Formula; Symmetry; Functional; Remark; Semi-local DFT electron affinity (EA) [eV]; IE (semilocal DFT) [eV]
(110) Ba₃WO₆ surface; Fm3̄m; r2SCAN+rVV10; the crystal distorts in a learned potential; 2.21; 5.34
(010) ordered Mg₀.₂₅Cd₀.₅Zn₀.₂₅GeN₂ surface; Pc; r2SCAN+rVV10; -; 3.74; 5.91